zinc-blende SnGe, +0.8% isotropic strain within the (001) plane
functional: LDA
DOS near E<sub>F</sub> (about ±0.2 eV): 0.065 states/eV per atom

tetragonal TiWRuIr intermetallic in P4mm
functional: PBE
DOS near E<sub>F</sub> (about ±0.2 eV): 0.956 states/eV per atom
average electron speed at the Fermi level: 2.848 10⁵ m/s

BP in Fm-3m
functional: PBE+D3
DOS near E<sub>F</sub> (about ±0.2 eV): 0.372 states/eV per atom
average electron speed at the Fermi level: 10.89 10⁵ m/s
ΔE relative to the WZ phase: 1057 meV atom⁻¹

rhombohedral barium nitride (Ba<sub>2</sub>N) in R-3m, at 0.5 GPa
functional: PBEsol
DOS near E<sub>F</sub> (about ±0.2 eV): 0.675 states/eV per atom
average electron speed at the Fermi level: 2.798 10⁵ m/s
directionally averaged bare plasma frequency: 2.299 eV
ab-plane unscreened plasma frequency: 2.685 eV
bare c-axis plasma frequency ω<sub>p</sub>,c: 1.198 eV
product of resistivity and electron mean free path, averaged over directions: 27.69 10⁻¹⁶ Ω m²

TaVC2 in R3m
functional: PBEsol
DOS near E<sub>F</sub> (about ±0.2 eV): 0.545 states/eV per atom
average electron speed at the Fermi level: 3.437 10⁵ m/s
G<sub>Hill</sub>: 71.81 GPa
Hill Young's modulus E<sub>H</sub>: 194.4 GPa
stiffness matrix element C11: 323.7 GPa
stiffness matrix element C12: 177.9 GPa

tetragonal MoRuNiAl intermetallic in P4mm, lattice parameters set to TaRuNiAl values
functional: PBEsol
DOS near E<sub>F</sub> (about ±0.2 eV): 1.224 states/eV per atom
average electron speed at the Fermi level: 2.435 10⁵ m/s
directionally averaged bare plasma frequency: 4.418 eV
ab-plane unscreened plasma frequency: 4.712 eV
bare c-axis plasma frequency ω<sub>p</sub>,c: 3.759 eV
product of resistivity and electron mean free path, averaged over directions: 7.459 10⁻¹⁶ Ω m²

hexagonal BaAu<sub>2</sub> intermetallic in P6/mmm, +1% (10-10) biaxial strain, out-of-plane dimension fixed
functional: PBEsol
DOS near E<sub>F</sub> (about ±0.2 eV): 0.336 states/eV per atom
average electron speed at the Fermi level: 6.115 10⁵ m/s
directionally averaged bare plasma frequency: 4.203 eV
product of resistivity and electron mean free path, averaged over directions: 23.02 10⁻¹⁶ Ω m²
strain energy per atom: 1.769 meV atom⁻¹
mean in-plane stress (negative in compression): 1.053 GPa

AuGa2 in Fm-3m, on the lattice of PtGa2
functional: PBE
DOS near E<sub>F</sub> (about ±0.2 eV): 0.269 states/eV per atom
average electron speed at the Fermi level: 11.69 10⁵ m/s

hcp Cd in P63/mmc, at 4 GPa
functional: PBEsol+D3(BJ)
remark: doubtful: the cell's symmetry or starting geometry may have kept it from a lower structure
DOS near E<sub>F</sub> (about ±0.2 eV): 0.250 states/eV per atom
average electron speed at the Fermi level: 11.81 10⁵ m/s

hexagonal CaZn<sub>5</sub> intermetallic in P6/mmm, lattice parameters set to CaPd<sub>5</sub> values
functional: PBEsol
DOS near E<sub>F</sub> (about ±0.2 eV): 0.371 states/eV per atom

hexagonal zirconium molybdenum niobium nitride (ZrMoNb<sub>2</sub>N<sub>4</sub>) in P-6m2
functional: PBEsol
DOS near E<sub>F</sub> (about ±0.2 eV): 0.382 states/eV per atom
G<sub>Hill</sub>: 168.9 GPa
Hill Young's modulus E<sub>H</sub>: 431.6 GPa
stiffness matrix element C11: 572.4 GPa
stiffness matrix element C12: 201.9 GPa
stiffness matrix element C13: 188.0 GPa

rock-salt LaS, at 0.5 GPa
functional: PBE+D3
DOS near E<sub>F</sub> (about ±0.2 eV): 0.554 states/eV per atom
average electron speed at the Fermi level: 7.141 10⁵ m/s
directionally averaged bare plasma frequency: 5.840 eV
product of resistivity and electron mean free path, averaged over directions: 11.01 10⁻¹⁶ Ω m²

cubic LaAg intermetallic in Pm-3m
functional: WC
DOS near E<sub>F</sub> (about ±0.2 eV): 1.078 states/eV per atom
average electron speed at the Fermi level: 4.654 10⁵ m/s

niccolite (NiAs)
functional: optB88-vdW
DOS near E<sub>F</sub> (about ±0.2 eV): 0.604 states/eV per atom
average electron speed at the Fermi level: 5.541 10⁵ m/s

tetragonal Ag<sub>2</sub>InGa intermetallic in P4/mmm, lattice parameters set to Ag<sub>2</sub>InSn values
functional: r2SCAN
DOS near E<sub>F</sub> (about ±0.2 eV): 0.344 states/eV per atom
average electron speed at the Fermi level: 11.75 10⁵ m/s
directionally averaged bare plasma frequency: 8.528 eV
ab-plane unscreened plasma frequency: 8.724 eV
bare c-axis plasma frequency ω<sub>p</sub>,c: 8.122 eV
product of resistivity and electron mean free path, averaged over directions: 9.018 10⁻¹⁶ Ω m²

tetragonal In<sub>2</sub>NAs in P-4m2
functional: PBE
DOS near E<sub>F</sub> (about ±0.2 eV): 0.152 states/eV per atom